amorphous InGaZnO4, O atom (bonded to 1 In, 1 Ga and 1 Zn; 3.06 Å from the defect) at interstitial H (charge +1; as a hydroxyl; nearest metals Zn at 2.3 Å, Zn at 2.3 Å, Zn at 2.6 Å, Zn at 2.6 Å and In at 2.8 Å) by LAK on r2SCAN geometries (remark: such values missed their lab check; a learned potential made the glass) -> ¹⁷O quadrupolar coupling constant C_Q 3.46 MHz